Simulation summary

V2CGe(11-20) (#160), 7.4 Å thick layer; r2SCAN meta-GGA (remark: doubtful: the cells may be in different spin or electronic states, so their differences needn't come from the stated change); surface energy: 2.45 J/m²
Sr6S5Se(010) (#12), 6.4 Å thick layer; r2SCAN meta-GGA; ionization potential: 3.82 eV
Ga4Cu2Au3Ag (#38); HSE06 hybrid DFT (remark: doubtful: it includes the strain energy of another functional's geometry); energy of mixing from Ag2CuGa2 and Au2CuGa2 in the I4mm structure: -3.320 meV/atom
UNCl(100) (#129), 3.8 Å thick layer; PBEsol+SOC; net magnetic moment: 0.55 μB per atom
Zn2PdTa (#123); HSE12; density of states within about 0.2 eV of the Fermi level: 0.260 states/eV per atom; mean Fermi velocity: 7.479 10⁵ m/s
BiSnSc4N2 (#187), neutral Bi_Sn, 32-atom supercell, elemental reference states; r²SCAN+SOC (remark: doubtful: it includes the strain energy of another functional's geometry); formation energy: 0.51 eV
Fe4CoAl (P4/mmm); DFT (PBEsol); lowest optical phonon at the zone centre (negative if imaginary): 150.8 cm⁻¹
SrMgAgZn (R3m), neutral Mg-on-Ag antisite, 32-atom cell; r2SCAN meta-GGA; density of states within about 0.4 eV of the Fermi level: 0.538 states/eV per atom
AlNiRhY2(100) (#44), 8.2 Å thick layer; r2SCAN meta-GGA; mean distance to the nearest neighbour: 2.582 Å; distance between the film's outermost nuclei: 6.317 Å; shortest distance between two atoms: 2.410 Å
Ga3Pt4La2Si (#115), neutral La_Ga (4-fold site), 30-atom supercell; HSE06 hybrid DFT; density of states within about 0.4 eV of the Fermi level: 0.446 states/eV per atom
CoRhMgSi (#216); DFT (PBEsol) (remark: without LO-TO splitting); highest zone-center phonon frequency: 375 cm⁻¹
Ga3AlInSb5 (#8); DFT (PBEsol); volume: 29.9 Å³ per atom
TiMo2NbSe8 (Pmm2); r²SCAN+rVV10; density of states within about 0.4 eV of the Fermi level: 0.538 states/eV per atom
PbLa2I2 (#164); r²SCAN+rVV10; volume: 40.6 Å³ per atom
Pt3Se4Te2, free-standing 2D crystal; r2SCAN meta-GGA; lattice constant a: 3.798 Å; lattice constant b: 19.72 Å; height between the outermost atoms: 2.866 Å
CdAg2GeS4 (#33); SOGGA (remark: doubtful: it includes the strain energy of another functional's geometry); formation energy: -0.32 eV per atom
Sc3CAs (#63); PET-OMat-S (machine-learned potential); bulk modulus: 97 GPa
CuAuCs2Se2(010) (#12), 5.4 Å thick layer; r2SCAN meta-GGA; ionization potential: 2.07 eV
fcc RuH; r2SCAN meta-GGA; volume: 7.8 Å³ per atom
NiRb4O4 (#12), neutral V_Rb (6-fold site), 36-atom supercell; MS1; density of states within about 0.4 eV of the Fermi level: 0.363 states/eV per atom; spin polarisation near the Fermi level: -69.58 %; net spin moment of the cell: 9 μB; largest spin moment on one atom: 1.045 μB
Pd3Cu2Au3 (Amm2); EAM (force field); bulk modulus: 163 GPa
Hg2Cd2MgS5 (#44), neutral S_i, 30-atom supercell, elemental reference states; r²SCAN+D4 (remark: doubtful: it includes the strain energy of another functional's geometry); formation energy: 1.18 eV
Al2Cu4Ti3 (#164), Ga_Al, 1 out of 8; r2SCAN meta-GGA; density of states within about 0.4 eV of the Fermi level: 0.425 states/eV per atom; spin polarisation near the Fermi level: 2.23 %; net spin moment of the cell: 6.89 μB; largest spin moment on one atom: 0.814 μB
ZnCd2S2Te(11-20) (#156), 8.3 Å thick layer; HSE06 hybrid DFT; calculated band gap: 2.18 eV